First-principles data

Ni2AuSn (I4/mmm), (101) surface, 4.4 Å film by r2SCAN → E$_{surf}$ 1.04 J/m²
CaNiSi$_{3}$ (I4mm), (100)-oriented surface, 6.1 Å thick layer by HSE06 (remark: doubtful: it includes the strain energy of another functional's geometry) → E$_{surf}$ 1.08 J/m²
TiTaWAl (F-43m), (110) surface, 4.5 Å film by EAM (force field) → E$_{surf}$ 1.55 J/m²
ordered In$_{0.5}$Al$_{0.5}$As$_{0.5}$Sb$_{0.5}$ (Pmn2$_{1}$), (110)-oriented surface, 7.5 Å thick layer by PET-OMAD-S (machine-learned potential) → E$_{surf}$ 0.49 J/m²
AuIn$_{2}$La$_{3}$MgPt$_{2}$ (Amm2), (010)-oriented surface, 13.2 Å thick layer by HSE06 (remark: doubtful: it includes the strain energy of another functional's geometry) → E$_{surf}$ 1.04 J/m²
AgCa$_{6}$Ga$_{5}$ (Cmmm), (010)-oriented surface, 15.3 Å thick layer by PET-OMat-S (machine-learned potential) → E$_{surf}$ 0.59 J/m²
CGe$_{6}$Si (Cm), (010)-oriented surface, 5.6 Å thick layer by HSE06 (remark: doubtful: it includes the strain energy of another functional's geometry) → E$_{surf}$ 0.92 J/m²
NiAs-type MgSe (P63/mmc), (11-20) surface, 11.5 Å film by WC (remark: doubtful: it includes the strain energy of another functional's geometry) → E$_{surf}$ 0.65 J/m²